{"compound": "BaKI2Br", "space_group": "P4/mmm", "system": "external pressure of 1.5 GPa", "method": "BLYP+D3", "enthalpy difference with respect to the Pmmm structure [meV atom⁻¹]": 67.96}